Crystal & Case & Functional & Remark & Nearest Mo neighbour distance from the Ge solute [Å] & Nearest O neighbour distance from the Ge solute [Å] & Nearest Si neighbour distance from the Ge solute [Å] & Bader charge of the Ge solute [e] & Atomic volume of the Ge solute (Voronoi) [Å³] \\
\hline
interfacial Ge in the Mo(110)/SiO$_{2}$(0001) coincidence interface (crystalline SiO$_{2}$, α-quartz structure, O-terminated) & ground-state solute site, one solute per 1.19 nm² of interface, lattice-matched at 17:6 surface cells with a 4.7° twist, SiO$_{2}$ strained by -0.9% and -4.3% & DFT (r2SCAN) & an idealized interface, with no sites tried inside the SiO2; the partner has distorted & 2.59 & 3.24 & 3.57 & -0.44 & 16.7 \\